tetragonal AgGaSi2As2P2 (P-4) | DFT-r2SCAN | mean atomic volume 20.9 A^3/atom
tetragonal MnCrN2 (P4/mmm) | DFT-r2SCAN | formation enthalpy -0.72 eV atom⁻¹
cubic Er3BiMgSe3 (Pm-3m), (100) surface | r2SCAN+rVV10 | surface energy per unit area 0.52 J/m^2
Pt2Si (Fm-3m) | DFT-r2SCAN | theoretical density 15.03 g/cm^3 | E_compound − E_competing phases 13 meV per atom | cohesive energy of the solid 6.08 eV atom⁻¹ | N(EF) 0.66 per eV per atom [experiment: Pt2Si (I4/mmm): density = 16.268 g/cm³ (X-ray)]
tetragonal ZnAl2SnP4 (I-4), temperature: 300 | r2SCAN+rVV10 | κL along c at 300 K (r2SCAN-BTE) 30.90 W/mK
rhombohedral HgW2Te4 (R-3m) | r2SCAN+rVV10 | K0 37 GPa
cubic Ba2HgGe (Fm-3m) | DFT-r2SCAN (remark: with spin-orbit coupling) | E_compound − E_competing phases 32 meV per atom
tetragonal AgAuInGaTe4 (I-4) | HSE06+D3 | formation enthalpy -0.26 eV atom⁻¹